- hydroxyl-terminated monoclinic HfO2 (-111) (terminal OH: 2.3 nm⁻², bridging OH: 2.3 nm⁻², H2O: 2.3 nm⁻²), N atom (in C6H19HfN3; bonded to H, 2 C and Hf; donating an H bond to O) of reacted Hf(NMe2)4 (split into C6H19HfN3 (with H from the slab, on Hf and O) and C2H7N (with H from the slab, with no bond to the surface)), adsorbed at an areal density of 0.76/nm²: r2SCAN on r2SCAN+rVV10 geometries (remark: other products may be lower) Bader charge of N (ground state) -1.22 e, Bader charge of N (with the core hole, counting its charge) -1.20 e, adsorbate's gain of Bader electrons with the core hole (which overstates the charge transfer) 0.18